crystal  symmetry  system  functional  result  observed
TiMo₃N₄  No. 187  -  GGA-PBE  electronic density of states at the Fermi level N(E_F) 0.460 states/eV per atom  -
CoFe  No. 38  biaxial ε_∥ = -2.4%, (100) plane  GGA-PBEsol  density of electronic states g(E) within roughly 0.2 eV on either side of the Fermi level 0.955 states/eV per atom; spin polarization P close to the Fermi level -55.27 %; largest local magnetic moment (spin contribution) 2.543 μ_B; mean biaxial stress (tension positive) -11.36 GPa  unstrained Fe0.5Co0.5 (alloy): ordered moment 2.9 μB (for Fe, neutron diffraction)
chalcopyrite BeSiAs₂  No. 122  -  GLLB-SC  hole effective mass (harmonic mean over directions) 0.240 m0  -
wurtzite AlAs  P63mc  -3% biaxial strain in the (10-10) plane  GFN1-xTB (tight binding)  minimum optical phonon frequency ω_min at the Γ point (imaginary modes negative) 16.49 1/cm  -